DFT results

rock-salt ZrN in Fm-3m, neutral C interstitial, 32-atom cell, N-rich by r2SCAN+SOC (remark: doubtful: it includes the strain energy of another functional's geometry) => defect formation energy 4.0 eV
Y-Co-Ga compound Y₂CoGa₈ in P4/mmm, #123, neutral V(Ga) center (site 2 of 3), 33-atom supercell, elemental reference states by r2SCAN (remark: doubtful: it includes the strain energy of another functional's geometry) => defect formation energy 0.8 eV
Al₂PSb in P3m1, #156, neutral Alᵢ center, 36-atom supercell, elemental reference states by r2SCAN (remark: doubtful) => defect formation energy 2.7 eV
MgScB4 in Pmmm, neutral Mg vacancy, 24-atom cell, from the pure elements by LDA (remark: doubtful: it includes the strain energy of another functional's geometry) => defect formation energy 2.9 eV
TlAlPAs in P3m1, #156, neutral V(Tl) center, 36-atom supercell, elemental reference states by PBEsol (remark: doubtful) => defect formation energy 0.9 eV
Ni₃PSn₂Cl in R3m, #160, neutral V(Sn) center (7-fold site), 28-atom supercell, elemental reference states by PBEsol (remark: doubtful: it includes the strain energy of another functional's geometry) => defect formation energy 2.1 eV
RhNiAs in P4/nmm, neutral As-on-Ni antisite, 24-atom cell, from the pure elements by PBEsol => defect formation energy 3.7 eV
Zr₂S₂SeTe, neutral Te(Se) center in a sheet, 36-atom supercell, elemental reference states by r2SCAN (remark: doubtful: it includes the strain energy of another functional's geometry) => defect formation energy 0.8 eV
TiHf₃C₃N in R3m, #160, neutral V(N) center, 32-atom supercell, elemental reference states by LDA (remark: doubtful: it includes the strain energy of another functional's geometry) => defect formation energy 4.6 eV
CdSbS2Br in C2/m, neutral Sb vacancy, 30-atom cell, from the pure elements by PBE (remark: doubtful: it includes the strain energy of another functional's geometry) => defect formation energy 3.1 eV
InGaAsSb in Pm, #6, neutral V(Sb) center (next to 1 Ga and 3 In), 32-atom supercell, elemental reference states by PET-MAD-S 1.6 (machine-learned potential) => defect formation energy 1.6 eV
Zn2InAl3O8 in P1, neutral O vacancy (site 5 of 8), 28-atom cell, from the pure elements by PBEsol => defect formation energy 4.3 eV
Mo₂S₃Se in P3m1, #156, neutral V(S) center (site 2 of 3), 24-atom supercell, elemental reference states by LDA (remark: doubtful: it includes the strain energy of another functional's geometry) => defect formation energy 3.6 eV
Cs₅Cl₃Br₂ in Cmmm, #65, neutral Br(Cl) center (site 2 of 2), 30-atom supercell, elemental reference states by PBE (remark: doubtful: it includes the strain energy of another functional's geometry) => defect formation energy 0.3 eV
HfTe₂ (hafnium telluride) in P3̄m1, #164, neutral Hfᵢ center, Te-rich chemical potentials, 27 atoms per supercell, biaxial ε∥ = +1.2% in (0001) by PBE+D3(BJ) => defect formation energy 1.9 eV
MgGeN2 in R3m, neutral N vacancy (next to 3 Ge and 1 Mg), 28-atom cell, from the pure elements by PBE (remark: doubtful: it includes the strain energy of another functional's geometry) => defect formation energy 2.4 eV
ZrTi3Si8 in Amm2, neutral Si vacancy (next to 6 Si, 4 Ti and 2 Zr), 36-atom cell, from the pure elements by PBE => defect formation energy 1.0 eV
GeBiSb3Te7 in P3m1, neutral Te vacancy (site 5 of 7), 36-atom cell, from the pure elements by SevenNet-0 (machine-learned potential) (remark: doubtful: it includes the strain energy of another functional's geometry) => defect formation energy 1.4 eV
SiO₂ in P1, #1, neutral Liᵢ center, silicon-rich, 24 atoms/cell by LDA (remark: doubtful: it includes the strain energy of another functional's geometry) => defect formation energy 0.8 eV
NiS (nickel sulfide) in P3̄m1, #164, neutral S(Ni) center, nickel-rich, 36 atoms/cell by PBE => defect formation energy 3.5 eV
Co2Al5 in P63/mmc, neutral Al-on-Co antisite (6-fold site), 28-atom cell, Co-rich by PBEsol => defect formation energy 4.5 eV
PbTi₃O₈ (lead titanium oxide) in Cmmm, #65, neutral V(O) center (next to 1 O, 1 Pb and 2 Ti), 24-atom supercell, elemental reference states by PBE (remark: doubtful: it includes the strain energy of another functional's geometry) => defect formation energy 1.1 eV
Y-Co-Ga compound YCoGa₅ in P4/mmm, #123, neutral V(Y) center, 28-atom supercell, elemental reference states by PET-OMat-S (machine-learned potential) => defect formation energy 2.7 eV
AgCuGa₂O₄ (silver copper gallium oxide) in P6̄m2, #187, neutral V(Ga) center, 32-atom supercell, elemental reference states by PBE (remark: doubtful: it includes the strain energy of another functional's geometry) => defect formation energy 7.0 eV
WMoC in P21212, neutral W vacancy, 24-atom cell, from the pure elements by r2SCAN => defect formation energy 2.1 eV
MgZn2O3 in R3, neutral O vacancy (site 4 of 4), 24-atom cell, from the pure elements by r2SCAN => defect formation energy 4.3 eV
Sb₆STe₈ in P1̄, #2, neutral Teᵢ center, 30-atom supercell, elemental reference states by r2SCAN+D3(BJ) (remark: doubtful: it includes the strain energy of another functional's geometry) => defect formation energy 2.7 eV
NbWS₃Te in P3m1, #156, neutral Cuᵢ center, 24-atom supercell, elemental reference states by MACE-MPA-0 (machine-learned potential) (remark: doubtful: it includes the strain energy of another functional's geometry) => defect formation energy 0.7 eV
LuAl₃O₆ (lutetium aluminum oxide) in R3, #146, neutral V(Al) center (site 1 of 3), 40-atom supercell, elemental reference states by PBE => defect formation energy 10.4 eV
wulfenite (PbMoO4) in I41/a, neutral Pb vacancy, 24-atom cell, from the pure elements by r2SCAN => defect formation energy 5.9 eV
K₂NaCl₃ (potassium sodium chloride) in P3̄m1, #164, neutral Hᵢ center, 24-atom supercell, elemental reference states by PET-OMat-S (machine-learned potential) => defect formation energy 2.3 eV
InGaAlAs₃ (indium gallium aluminum arsenide) in P3m1, #156, neutral V(As) center (next to 1 Al and 3 Ga), 24-atom supercell, elemental reference states by SevenNet-l3i5 (machine-learned potential) => defect formation energy 3.0 eV